Computed values

compound	space group	functional	calculated minimum vertical gap between the valence and conduction bands [eV]	calculated E$_{g}$^SOC [eV]	calculated SOC-corrected minimum direct gap [eV]
HgGeS	P3m1, no. 156	HSE06	1.70	0.94	1.64
RbLiTeCl$_{6}$	P312, no. 149	HSE06	3.88	3.49	3.50